Computed values

At the RPBE//rev-vdW-DF2 level, the reaction Rh(EtCp)* + H* → Rh* + EtCpH* on Rh(100) (EtCpH: 1-ethylcyclopentadiene) (remark: the path may rise further; only an estimate, as no saddle converged) shows an activation energy relative to the separately adsorbed reactants of 2.47 eV.
At the optB88-vdW//rev-vdW-DF2 level, the reaction cyclo[CH(O)CHCHCH2CHCH]* + O* → cyclo[CH(O)CHCHCHCHCH]* + OH* on Ir(100) (remark: the same calculation in rev-vdW-DF2 missed its lab check) shows an activation energy relative to the separately adsorbed reactants of 1.01 eV.